First-principles data

* InPd5 (R32, no. 155): DFT (PBEsol) bulk modulus 183 GPa
* MgGePAs (I2_12_12_1, no. 24): DFT (PBEsol) electron band mass 0.15 m₀
* Al2GaP3 (P3m1, no. 156): r2SCAN meta-GGA lattice constant a 3.865 angstrom, cell parameter along the c axis 9.464 angstrom, density ρ 2.938 g cm⁻³, mean nearest-neighbor separation 2.365 angstrom, shortest bond length from Al to its first coordination sphere 2.365 angstrom, longest center-to-vertex distance in the Al coordination polyhedron 2.371 angstrom
* In4BAs5 (R3m): PET-OMat-S (machine-learned potential) lowest Γ-point phonon frequency excluding acoustic modes (imaginary reported as negative) 32.22 cm⁻¹
* Mg2SeTe (I-42d), at 3 GPa: r2SCAN meta-GGA lowest Γ-point phonon frequency excluding acoustic modes (imaginary reported as negative) 59.59 cm⁻¹, average κL at room temperature 8.016 W m⁻¹ K⁻¹, lattice thermal conductivity perpendicular to the c axis at room temperature 8.167 W m⁻¹ K⁻¹, c-axis component of the lattice thermal conductivity tensor at room temperature 7.715 W m⁻¹ K⁻¹, orientation-averaged phonon thermal conductivity at room temperature for isotopically pure material 8.341 W m⁻¹ K⁻¹
* La4Ba2SO7 (R3m, no. 160): r2SCAN meta-GGA (remark: without LO-TO splitting) maximum zone-center phonon frequency (no LO-TO splitting) 464 cm⁻¹
* Li5NBr2 (Immm, no. 71): rSCAN volume per atom 17.1 Å³/atom
* Ag2PbBr4 (C2/m): PET-MAD-S 1.6 (machine-learned potential) ΔHf -0.81 eV atom⁻¹
* Sn2AsS (R-3m, no. 166), -3.6% uniaxial strain parallel to [11-20]: PET-OMat-S (machine-learned potential) lowest Γ-point phonon frequency excluding acoustic modes (imaginary reported as negative) -26.49 cm⁻¹
* PbCo2Sc (Fm-3m, no. 225): r2SCAN meta-GGA magnetic moment per atom 0.40 μB per atom
* TiAlSe (P4/nmm): DFT (PBEsol) density ρ 5.010 g cm⁻³, mean nearest-neighbor separation 2.606 angstrom, lattice constant a 3.579 angstrom, cell parameter along the c axis 7.961 angstrom, average Ti-site bond length (9 nearest neighbors) 2.745 angstrom
* TaLaBa2O6 (C2/m, no. 12), pressure: 5 GPa: HSE06 hybrid DFT longest center-to-vertex distance in the La coordination polyhedron 2.360 angstrom, volumetric change -3.477 %
* Pd5Rh (P4/mmm, no. 123), (100)-plane biaxial strain: -2%: r2SCAN meta-GGA (remark: without LO-TO splitting) maximum zone-center phonon frequency (no LO-TO splitting) 234 cm⁻¹
* CoRu3Sn8 (P422): HSEsol calculated E_gap 0.00 eV
* Zr2SnS2Se4 (C2, no. 5): r²SCAN+D3(BJ) electron band mass 0.46 m₀
* AlZn4La6Si (I4/mmm, no. 139): HSE06 hybrid DFT calculated E_gap 0.00 eV
* Cu3P (Pm-3m): HSE06 hybrid DFT calculated E_gap 1.44 eV
* ScRbS2 (R-3m, no. 166), lattice parameters set to RbYS2 values: DFT (PBEsol) (remark: without LO-TO splitting) maximum zone-center phonon frequency (no LO-TO splitting) 282 cm⁻¹
* CdB2TiO6 (R-3, no. 148): HSE06 hybrid DFT volume per atom 10.1 Å³/atom
* La6Sb2Bi3As (C2): r2SCAN meta-GGA density of states within about 0.4 eV of the Fermi energy 0.125 states/eV per atom, highest zone-center phonon frequency of the computed cell 144.2 cm⁻¹, enthalpy of mixing ΔH_mix from the Immm end members La3SbAs2 and La3SbBi2 10.31 meV atom⁻¹
* Cd5Se3Te2 (C2/m): DFT (PBEsol) volume per atom 24.2 Å³/atom
* YRbTe2 (P6_3/mmc, no. 194): r2SCAN meta-GGA (remark: without LO-TO splitting) maximum zone-center phonon frequency (no LO-TO splitting) 191 cm⁻¹
* ordered Zr2.5Ti0.5Sn (I4/mmm, no. 139): HSE06 hybrid DFT density of states within about 0.2 eV of the Fermi energy 0.821 states/eV per atom
* InHgCsCl6 (P312, no. 149): r2SCAN meta-GGA ΔHf -1.42 eV atom⁻¹
* Zn4YCa (F-43m, no. 216): DFT (PBEsol) (remark: without LO-TO splitting) maximum zone-center phonon frequency (no LO-TO splitting) 202 cm⁻¹
* BiLuAg2Te4 (P2/m, no. 10): r2SCAN meta-GGA ΔHf -0.56 eV atom⁻¹
* Sr2As (I4/mmm): GAM highest zone-center phonon frequency of the computed cell 164.1 cm⁻¹
* Al3PAs2 (I4/mmm, no. 139): MACE-MPA-0 (machine-learned potential) (remark: without LO-TO splitting) maximum zone-center phonon frequency (no LO-TO splitting) 264 cm⁻¹
* MnAs2 (Pnnm, no. 58): PBEsol+SOC density of states within about 0.2 eV of the Fermi energy 0.384 states/eV per atom, max. atomic spin moment ms 1.057 μ_B, largest single-atom μ_orb (magnitude) 0.031 μ_B
* Ruddlesden-Popper barium orthostannate (I4/mmm, no. 139): r²SCAN+D3(BJ) (remark: without LO-TO splitting) maximum zone-center phonon frequency (no LO-TO splitting) 619 cm⁻¹
* NiNbZrSi3 (Amm2, no. 38): PET-OMat-S (machine-learned potential) ΔHf -0.50 eV atom⁻¹
* Cd4Pt2InAl (P-6m2): DFT-LDA ΔHf -0.36 eV atom⁻¹